Simulation summary

Formula, Space group, System, measured, Theory, Remark, Specific surface energy [J m-2]
(101)-oriented CuAlSe2 surface, "P4_2/m, no. 84", 4.2 Å thick film, -, PET-MAD-S 1.6 (machine-learned potential), -, 0.39
(110)-oriented TiMn2Sb surface, "Fm-3m, no. 225", 4.2 Å thick film, -, PBEsol+SOC, doubtful, 1.70
(100)-oriented Ti3Zr2C2N3 surface, "C2/m, no. 12", 9.0 Å thick film, -, r2SCAN, -, 3.72
(110)-oriented ordered MgS0.5Se0.5 surface, "I-42d, no. 122", 12.3 Å thick film, -, PBEsol+D3(BJ), -, 0.79
(110)-oriented ScPtPdIn surface, "F-43m, no. 216", 6.9 Å thick film, -, r2SCAN, -, 1.24
TaTi4C5, I4/m, "(001) surface, 6.5 Å film", -, PBEsol, -, 1.88
(110)-oriented MgNi2Ga surface, "P4/mmm, no. 123", 8.3 Å thick film, -, HISS+SOC, doubtful: it includes the strain energy of another functional's geometry, 1.28
PbSn5Te6, C2/m, "(010) surface, 13.4 Å film", -, HSEsol, doubtful: it includes the strain energy of another functional's geometry, 0.31
(11-20)-oriented MgTi3O6 surface, "R-3, no. 148", 5.2 Å thick film, -, SevenNet-l3i5 (machine-learned potential), -, 1.09
Be6NiZn, R-3m, "(11-20) surface, 5.5 Å film", -, r2SCAN+rVV10, -, 1.97
(100)-oriented MgAuZn2 surface, "I4/mmm, no. 139", 10.1 Å thick film, -, PET-MAD-S 1.6 (machine-learned potential), -, 1.12
CoPt, P-3m1, "(10-10) surface, 6.9 Å film", -, EAM (force field), -, 2.16
(100)-oriented SrLa5Au6 surface, "Cmmm, no. 65", 7.9 Å thick film, -, HSE06, doubtful: it includes the strain energy of another functional's geometry, 0.73
(100)-oriented TiGeO4 surface, "I-4m2, no. 119", 5.6 Å thick film, -, rigid-ion Morse (force field), -, 1.57
(10-10)-oriented Cs2ScCoBr6 surface, "P-3m1, no. 164", 13.1 Å thick film, -, MACE-MPA-0+D3(BJ) (machine-learned potential), -, 0.19
(001)-oriented alpha-cristobalite SiO2 surface, -, 8.8 Å thick film, "SiO2 (amorphous): mean surface energy = 0.259 J/m² (296 K, heat of solution)", r2SCAN, -, 2.22
(11-20)-oriented ordered Mg0.4Zn0.6S0.6Te0.4 surface, "R3m, no. 160", 8.2 Å thick film, -, HSE06, -, 0.32
Au3Cu2Zn3, P-62m, "(10-10) surface, 6.0 Å film", -, r2SCAN+SOC, doubtful: it includes the strain energy of another functional's geometry, 1.10
CaO2, Pna21, "(100) surface, 14.0 Å film", -, SCAN, doubtful: it includes the strain energy of another functional's geometry, 1.35
In2AlPAs2, I-4m2, "(100) surface, 4.2 Å film", -, TPSS, doubtful: it includes the strain energy of another functional's geometry, 0.47
(110)-oriented In2BiTe surface, "Cmcm, no. 63", 9.1 Å thick film, -, PET-OMat-S (machine-learned potential), -, 0.21
NbCo2Al3, P4/mmm, "(110) surface, 8.0 Å film", -, LDA, doubtful: it includes the strain energy of another functional's geometry, 2.39
(100)-oriented RuSn2 surface, "I4/mcm, no. 140", 9.5 Å thick film, -, r2SCAN, -, 1.16
(110)-oriented Hf3Zr2CN4 surface, "I4/mmm, no. 139", 9.1 Å thick film, -, HSE06, doubtful: it includes the strain energy of another functional's geometry, 1.59